DFT results

When Hf substituting for Ti (13-fold site) in Ti6FeIn2 [P-62m] (1 in 18) is calculated with r2SCAN, the electronic density of states near the Fermi level (within about 0.4 eV) is 1.083 states/eV per atom.

We ran HSE06 on a monoclinic SnBiSe₃(010) slab [P2₁/m] (film thickness 6.0 Å) and found that its electronic density of states near the Fermi level (within about 0.2 eV) is 0.309 states/eV per atom.

When tetragonal Sr₃CaFe₄O₁₂ [P4/mmm] is calculated with HSE06, the electronic density of states near the Fermi level (within about 0.4 eV) is 0.086 states/eV per atom, the electron spin polarization in an energy window around E_F is 99.39 % and the maximum local spin moment is 3.604 μB.

We ran GW (G0W0 from r2SCAN) on rhombohedral B₄PAs₂Sb [R3m] and found that its calculated largest energy gap near the Fermi level is 1.048 eV and its calculated energy gap between occupied and unoccupied states is 1.048 eV.

We ran r2SCAN+rVV10 on Ta2RuCoNi4 [Cmmm] and found that its E_f is -0.29 eV atom⁻¹.

We ran TASK on a two-dimensional crystal of tetragonal Pd₅SnTe₂ [I4/mmm] (2-layer slab) and found that its electronic density of states near the Fermi level (within about 0.2 eV) is 0.371 states/eV per atom.

We ran PET-MAD-S 1.6 (machine-learned potential) on orthorhombic Sc₄CS₃ [Cmmm] and found that its E_f is -1.89 eV atom⁻¹.

When WMo2Al8 [C2/m] is calculated with MACE-MPA-0 (machine-learned potential) (remark: without LO-TO splitting), the highest-frequency Γ mode without LO–TO splitting is 372 cm^-1.

We ran r2SCAN on an In dopant on a Ge site (In_{Ge}) (next to 1 Ge, 4 Si, 1 V and 4 W) in tetragonal VW₂Ge₃Si₃ [I4mm] (1 out of 12) and found that its substitution energy is 1.42 eV.

When thortveitite (Sc₂Si₂O₇) [C2/m] is calculated with GW (G0W0 from r2SCAN), the calculated largest energy gap near the Fermi level is 7.502 eV and the calculated energy gap between occupied and unoccupied states is 7.502 eV.

We ran MACE-MPA-0 (machine-learned potential) on an Al dopant on a Ga site (AlGa) in monoclinic Pt₄Zn₃Ga [C2/m] (1 out of 4) and found that its substitution energy is -0.87 eV.

We ran MS-PBEl on the (001) surface of DyNiIn2 [Cmcm] (3.7 Å film) and found that its work function is 3.81 eV.

We ran PET-OMat-S (machine-learned potential) on rhombohedral Pt₅Cu₃ [R3̄m] and found that its volume is 14.4 Å³ per atom.

We ran DD-r2SCANH on the neutral C self-interstitial (Cᵢ) in orthorhombic K₂FeC₄O₄ [Fddd] (44-site supercell) and found that its calculated largest energy gap near the Fermi level is 4.584 eV and its calculated energy gap between occupied and unoccupied states is 4.584 eV.

When a cubic Sc₆In₂N(111) slab [Fm3̄m] (film thickness 20.6 Å) is calculated with r2SCAN+SOC (remark: doubtful: it includes the strain energy of another functional's geometry), the surface energy per unit area is 1.29 J m⁻².

We ran PBEsol on the (001) surface of Ca4In2O [I41/amd] (13.7 Å film) and found that its surface energy per unit area is 0.80 J m⁻².